Simulation summary

EAM (force field) gives Ti2Ag (I4/mmm) (-2% uniaxial strain along [100]) a lowest optical phonon at the zone centre (negative if imaginary) of 107.7 cm⁻¹.
GGA-PBEsol gives AgGaSe₂O₈ (#12) (remark: without LO-TO splitting) a highest zone-center phonon of 905 cm-1.
r²SCAN gives HfTiNi2W2 (Imm2) a formation energy of -0.06 eV/atom.
WC predicts that BaMgGe (#62) (remark: doubtful: it includes the strain energy of another functional's geometry) has a formation energy of -0.62 eV/atom.
GGA-PBEsol predicts that Cu₂InAlTe₂Se₂ (#1) has a volume of 25.3 Å³/atom.
GGA-PBEsol predicts that Rb₄ClBr₃ (#221) (uniaxial strain ε = +2.4% along [110]) has a calculated smallest direct gap of 4.302 eV.
HSE predicts that BaCaPdO4 (P2/m) has a density of 5.015 g/cm³, a mean distance to the nearest neighbour of 2.167 Å, a lattice constant a of 5.713 Å, a lattice constant b of 3.267 Å, a lattice constant c of 6.388 Å and a β of the conventional cell of 105.0 °.
r²SCAN gives HfSe (P63/mmc) (remark: doubtful) a density of states within about 0.2 eV of the Fermi level of 0.326 states/eV per atom and a mean Fermi velocity of 4.522 10⁵ m/s.
r²SCAN gives CsAuS (Cmcm) a volume of 34.1 Å³/atom.
GGA-PBEsol gives Li3YSc2S3Te3 (P31m) (+0.8% biaxial strain in the (10-10) plane) a volume of 24.3 Å³/atom.
HSE predicts that HfPbO4 (Pmmm) has a calculated smallest direct gap of 1.718 eV.
SevenNet-0 (machine-learned potential) gives Al₂SSe₂ (#8) a formation energy of -0.92 eV/atom.
r2SCAN+rVV10 predicts that HgSiSbH (#156) has a formation energy of 0.18 eV/atom.
r²SCAN gives Ga₆N₅P (#157) a density of 5.700 g/cm³, a mean distance to the nearest neighbour of 1.984 Å, a lattice constant a of 5.705 Å, a lattice constant c of 5.368 Å and a mean distance from the Ga site to its first shell of neighbours of 1.973 Å.
PET-OMat-S (machine-learned potential) gives Sc₃S₂ (#166) an elastic constant C44 of 50.03 GPa, a Poisson's ratio (Hill average) of 0.274, a longitudinal speed of sound in a polycrystal of 6.480 km/s, a transverse speed of sound in a polycrystal of 3.619 km/s and an elastic Debye temperature of 444.5 K.
WC predicts that Sc₂PdAu (#123) has a density of states within about 0.2 eV of the Fermi level of 0.808 states/eV per atom and a mean Fermi velocity of 4.863 10⁵ m/s.